{"compound": "Ta2Nb3WC6", "space_group": "P3m1", "method": "v2-sregTM", "density of states within about 0.4 eV of the Fermi energy [states/eV per atom]": 0.377}
{"compound": "ordered WAl₀.₅Ga₀.₅S₄", "space_group": "Cm, monoclinic", "method": "vdW-DF3-opt2", "density of states within about 0.4 eV of the Fermi energy [states/eV per atom]": 0.190, "enthalpy of mixing ΔH_mix from the C2/m end members WAlS₄ and WGaS₄ [meV per atom]": 0.824}
{"compound": "FePd", "space_group": "Fddd, orthorhombic", "method": "BEEF-vdW", "density of states within about 0.4 eV of the Fermi energy [states/eV per atom]": 1.056, "spin polarization around the Fermi energy [%]": -74.46, "largest local spin magnetic moment μ_spin [μ_B]": 3.001, "experimental value": "FePd (CuAu type, P4/mmm): ordered moment 2.9 μB (for Fe, ordered state)"}
{"compound": "ZrPtZn", "space_group": "P6̄2m, hexagonal", "method": "DFT-PBEsol", "density of states within about 0.4 eV of the Fermi energy [states/eV per atom]": 0.630}
{"compound": "La2CoIrGe2", "space_group": "P-4m2", "method": "r2SCAN+rVV10", "density of states within about 0.4 eV of the Fermi energy [states/eV per atom]": 0.579, "spin polarization around the Fermi energy [%]": 14.42, "largest local spin magnetic moment μ_spin [μ_B]": 1.123, "enthalpy of mixing ΔH_mix from the P4/nmm end members LaCoGe and LaIrGe [meV per atom]": 8.238}
{"compound": "Ba₂Ca₆Zn₃Ag", "space_group": "I4mm, tetragonal", "method": "r2SCAN+SOC", "density of states within about 0.4 eV of the Fermi energy [states/eV per atom]": 0.823}
{"compound": "Ti₆Mn₃Al₂Tl", "space_group": "Cmmm, orthorhombic", "method": "DFT-PBEsol", "density of states within about 0.4 eV of the Fermi energy [states/eV per atom]": 0.571, "Hill shear modulus [GPa]": 65.22, "Young's modulus (Voigt–Reuss–Hill average) [GPa]": 170.6, "ν_H": 0.308, "v_L (polycrystal) [km/s]": 5.947, "polycrystalline transverse sound velocity [km/s]": 3.134}
{"compound": "AuCuSn", "space_group": "Imm2, orthorhombic", "method": "DFT-HSE06", "density of states within about 0.4 eV of the Fermi energy [states/eV per atom]": 0.249, "highest Γ-point phonon frequency of the simulation cell [cm⁻¹]": 179.8}
{"compound": "N₂Te₃O", "space_group": "Cc, monoclinic", "method": "HLE17", "density of states within about 0.4 eV of the Fermi energy [states/eV per atom]": 0.244}
{"compound": "NbW₄RuC₆", "space_group": "P6̄m2, hexagonal", "method": "revTPSS", "density of states within about 0.4 eV of the Fermi energy [states/eV per atom]": 0.323}
{"compound": "Nb₄VCrC₂N₄", "space_group": "Cm, monoclinic", "system": "+3% (100) biaxial strain", "method": "DFT-HSE06", "density of states within about 0.4 eV of the Fermi energy [states/eV per atom]": 0.256, "E(ε) − E(0) [meV per atom]": 39.71, "average in-plane normal stress (+ tensile, − compressive) [GPa]": 20.39}
{"compound": "InTaSe₄", "space_group": "P2/c, monoclinic", "system": "under uniaxial strain of +1% in the [100] direction", "method": "mBEEF", "density of states within about 0.4 eV of the Fermi energy [states/eV per atom]": 0.127}